DFT results

* (100)-oriented Si slab with a 2×1 reconstruction and every dimer atom singly terminated by Br, one impact of a neutral 15 eV Ar atom, incident along the normal, aimed at a point 0.1 Å from the highest atom, which is Br, on a line that passes 0.10 Å from Br 2.1 Å above the top and 0.70 Å from Si at the top, slab at 0 K, at the moment of the greatest force on the projectile: r2SCAN molecular dynamics (remark: one trajectory, not a mean) instantaneous force on the projectile 31.2 eV/Å, projectile–nearest Br distance 1.74 Å, projectile position along the inward surface normal, with the highest host atom as zero -3.66 Å, projectile KE 0.80 eV